DFT results

Q: What does TASK give for a (110)-oriented CsBeCl₃ surface [C2/m] (7.0 Å film)?
A: The IP is 6.9 eV.

Task: estimate the DFT-PBEsol result for a (110) film of Bi3SbS6 (about 8 Å thick (on the ordered crystal's own axes)).
Answer: IP 5.2 eV

Q: What does hybrid DFT (HSE06) give for a free-standing 2D crystal of V₂CdBr₆?
A: The IP is 6.5 eV.

Q: What does rSCAN give for a free-standing 2D crystal of Sn₃S₄Se₂?
A: The IP is 6.6 eV.

Task: estimate the hybrid DFT (HSE06) result for a (112̄0)-oriented LaRuSbO₆ surface [P312] (7.9 Å film).
Answer: IP 6.3 eV

Task: estimate the DFT-PBEsol result for a (112̄0)-oriented ZnSiO₃ surface [R3m] (7.8 Å film).
Answer: IP 7.1 eV

Task: estimate the DFT (r2SCAN) result for a (001)-oriented CaCuO₂ surface [Cmcm] (7.7 Å film).
Answer: IP 4.3 eV

Task: estimate the DFT-PBEsol result for a free-standing 2D crystal of HfSnPtSe₆.
Answer: IP 5.7 eV